Calculated properties

Tl$_9$GdTe$_6$ (I4/m) was studied in r2SCAN+rVV10, where its closest Gd–Te contact distance equals 3.11 Å and its closest Tl–Te contact distance equals 3.20 Å.
Within r2SCAN+U, Sr3CoTa2O9 (P-3m1) is found to have a closest Ta–O contact distance of 1.91 Å, a closest Co–O contact distance of 2.06 Å and a closest Sr–O contact distance of 2.82 Å.
C6H20Br2N2O2 (P-1) was studied in r2SCAN+rVV10, where its closest H–O contact distance equals 0.98 Å, its closest H–N contact distance equals 1.06 Å, its closest C–H contact distance equals 1.09 Å and its closest H–Br contact distance equals 2.27 Å.
Ba$_7$Sr$_2$ (P-31m) was studied in DFT-r2SCAN, where its closest Ba–Sr contact distance equals 4.46 Å and its closest Ba–Ba contact distance equals 4.49 Å.
Within r2SCAN+rVV10, Ba2Ge2Bi (P4/mbm) is found to have a closest Ge–Ge contact distance of 2.50 Å, a closest Ge–Bi contact distance of 3.25 Å and a closest Ba–Ge contact distance of 3.42 Å.
MnCu$_6$Ga (P-6m2) was studied in DFT-r2SCAN, where its closest Cu–Cu contact distance equals 2.55 Å, its closest Cu–Ga contact distance equals 2.58 Å and its closest Mn–Cu contact distance equals 2.58 Å.
BaZnNpO5 (C2/c) was studied in DFT-r2SCAN, where its closest Zn–O contact distance equals 1.96 Å, its closest Np–O contact distance equals 2.03 Å and its closest Ba–O contact distance equals 2.61 Å.
Within r2SCAN+U, vanadyl difluoride (P1) is found to have a closest V–O contact distance of 1.62 Å and a closest V–F contact distance of 1.89 Å.